Within GW (G0W0 from r2SCAN), ordered Mg0.25Hg0.5Cd0.25S (space group I-42m, tetragonal) is found to have a calculated minimum direct band gap of 1.93 eV, a VBM quasiparticle weight Z of 0.75, a quasiparticle renormalization factor Z at the CBM of 0.79, a bandgap calculated with spin–orbit coupling (SOC) of 1.92 eV and a calculated direct gap E_g,dir with spin-orbit coupling included of 1.92 eV.